DFT results

Task: estimate the HSE06 result for wurtzite GaAs (space group No. 186) (biaxial ε∥ = -1.5%, (0001) plane).
Answer: computed bandgap 1.13 eV
Measurements on unstrained GaAs (F-43m) find a band gap of 1.42 eV (300 K, bulk).